MnAl2Ge, (001) thin film, slab thickness of about 8 Å, indexed in the ordered cell, Al atoms nearest the surface replaced with In | PBEsol+DMFT | largest lasting moment of a d shell in the paramagnet: 2.393 μB | largest instantaneous moment of a d shell: 2.825 μB
YMnRuC2 (I-4m2, no. 119) | PBEsol+DMFT | largest lasting moment of a d shell in the paramagnet: 0.508 μB | largest instantaneous moment of a d shell: 1.944 μB